When monoclinic CsSbS2 in No. 14 is calculated with PBE+D3, the formation energy is -0.78 eV per atom. When cubic CdF2 is calculated with vdW-DF3-opt2, the long-wavelength transverse optical (TO) phonon frequency is 216 cm^-1. In the lab, it shows a zone-centre TO phonon of 200 cm⁻¹ (fluorite, far-IR reflectance).